Computed values

DFT-HSE06 predicts that KLuP2O7 (potassium lutetium diphosphate) (P2_1/c) has a calculated least direct gap of 7.02 eV and a calculated band gap with spin-orbit coupling of 6.89 eV.